DFT results

crystal; system; theory; remark; core-level Si 2p binding-energy shift (relative to the same atom without the defect) [eV]; initial-state part of the Si 2p shift (relative to the same atom without the defect) [eV]; final-state (screening) part of the Si 2p shift (relative to the same atom without the defect) [eV]
amorphous SiO2/amorphous InGaZnO4 heterostructure; "Si atom (bonded to 4 O at 1.61 to 1.67 Å; 4.1 Å from the defect's centre; 1.2 Å into the amorphous SiO2 from the interface) at an O vacancy with added N (charge +5; 0.9 Å into the amorphous InGaZnO4 from the interface) in a stack"; PBEsol ΔSCF on HSE06 geometries; "atoms' shifts narrowly missed their lab check; one small model of the interface; includes a wider rearrangement of the stack; an unsure alignment; atoms move off their sites; the frozen core made Si's shifts 12% too large in test molecules"; 1.28; 1.17; 0.11